Computed values

DFT-LDA run on SiZrO4 (Cmmm) finished: calculated density = 5.019 g/cm³, mean nearest-neighbour (NN) spacing = 1.841 angstrom, lattice constant a = 6.337 angstrom, unit-cell parameter b = 6.506 angstrom, length of lattice vector c = 2.942 angstrom, ⟨d_NN⟩ (Zr site, 6-fold coordination) = 2.059 angstrom; vs measured: SiZrO4 (zircon, I41/amd): density = 4.69 g/cm³ (single crystal)